Simulation summary

trigonal TiMo<sub>3</sub>C<sub>2</sub>N<sub>2</sub> [P3m1], neutral N vacancy (VN) (next to 6 Mo), supercell of 32 atoms / DFT-r2SCAN / average outward breathing displacement of the defect's nearest neighbours 0.039 Å / displacement d<sub>max</sub> of the most displaced host atom 0.070 Å
YIr4Ge6 [I-42m] / PET-OMat-S (machine-learned potential) / bulk modulus B<sub>0</sub> 146 GPa
InGa3N2As2 [P3m1], neutral As vacancy (next to 1 Ga and 3 In), 32-atom cell, from the pure elements / PET-OMat-S (machine-learned potential) / defect formation enthalpy ΔH<sub>f</sub> -0.86 eV
orthorhombic Ga2Ni4TaSc [Amm2] / PBEsol+DMFT / largest persistent d-electron local moment in the paramagnet 0.051 μ_B / max. instantaneous d moment 1.030 μ_B / quasiparticle mass renormalisation 1.138